Simulation summary

- Ca₂SeTe(112̄0) slab (R3̄m), 4.4 Å slab: PBE surface energy per unit area 0.52 J/m²
- NaMoO₂(112̄0) slab (R3̄m), 7.1 Å slab: r2SCAN surface energy per unit area 1.26 J/m²
- CoNiAs₂(112̄0) slab (P3̄m1), 7.2 Å slab: MACE-MPA-0 (machine-learned potential) surface energy per unit area 1.06 J/m²
- TaW(010) slab (P2/m), 15.9 Å slab: rev-vdW-DF2 (remark: doubtful: it includes the strain energy of another functional's geometry) surface energy per unit area 3.16 J/m²